Simulation summary

| formula | space group | case | method | computed VBM–CBM gap [eV] |
|---|---|---|---|---|
| In3Se2S2 | C2/m | (110) surface, 14.8 Å film | DFT-LDA | 0.31 |
| In4AlP3Sb2 | Imm2 | - | evGW@r²SCAN | 0.78 |
| Pd2As3N | P21 | - | DFT (PBEsol) | 0.00 |
| ordered PtS₀.₅Te₁.₅ | C2/m, no. 12 | - | HSE06+D3(BJ) | 0.00 |